Simulation summary

| Formula | Space group | System | Theory | Static dielectric constant |
|---|---|---|---|---|
| Ca₂CdTeO₆ | R3 | - | r2SCAN | 12.2 |
| K₂CaIBr₃ | Cm | +3% strain along [010], no Poisson relaxation | r2SCAN | 7.6 |